Calculated properties

Task: estimate the DFT-PBEsol result for interstitial H in Mg11Zn4ScS16 (I4/mmm).
Answer: binding energy of one added H atom -0.79 eV, volume that one added H atom takes up 8.1 Å³ and change of the cell's net moment with one H atom added 0.00 μB